| formula | space group | system | method | remark | net spin on the atom (in its Voronoi cell) [electrons] |
|---|---|---|---|---|---|
| monoclinic HfO2 | P21/c | barium–tantalum defect pair (Ba_Hf–Ta_Hf), charge 0, spin 1/2, about C1 symmetry, nucleus: Ta with 7 O at 1.85 to 2.24 Å, part of the defect, 4.68 Å from the atom with the most spin | r2SCAN on HSE06 geometries | this charge is never the stable one | 0.000 |